Calculated properties

PBE0-D3(BJ)//ωB97X-D3(BJ) gives the gas-phase dissociative electron attachment e⁻ + BBr2I → BBrI + Br⁻ (remark: not checked against measurements) a reaction threshold energy from thermochemistry at 0 K of 0.90 eV.

LAK on r2SCAN geometries predicts that a Zn atom (bonded to 4 O; 3.85 Å from the defect) at an O vacancy (charge +2; the missing O was bonded to 1 In and 3 Zn; nearest metals Zn at 2.0 Å, Zn at 2.3 Å, In at 2.6 Å, Zn at 2.7 Å and Zn at 3.3 Å) in a-InZnO (In:Zn = 1:3) (remark: such values missed their lab check; a learned potential made the glass; the sign means little, as η is near 1) has a nuclear quadrupole coupling constant C_Q of ⁶⁷Zn of 15.6 MHz.

HSE06 ΔSCF on r2SCAN+rVV10 geometries gives an O atom (in CHO2; bonded to C, and to Hf of the surface; one of 2 alike) of reacted HCOOH (split into CHO2 (on Hf) and H (on O)) on clean monoclinic HfO₂(-111) slab (adsorbate coverage of 0.76 per nm²) (remark: its lab check passed, but had no case like this; other products may be lower) an O 1s BE (vs. E_vac of the adsorbate-free surface, one-point calibration to experiment) of 537.70 eV and an O 1s BE shift from the substrate signal of 2.21 eV.

PBE0-D3(BJ)/SMD//B3LYP-D4 with 12 explicit outer waters predicts that the acid dissociation [Cu(C₂H₃O₂)(H₂O)₅]⁺(aq) ⇌ [Cu(C₂H₃O₂)(OH)(H₂O)₃](aq) + H₂O + H⁺(aq) (ligand, in any protonation state: acetate) (remark: the same calculation in ωB97M-V/SMD missed its lab check; the method's mean absolute error on like measurements is 2.2 log units) has a dissociation constant (pKa, 25 °C) of 5.0.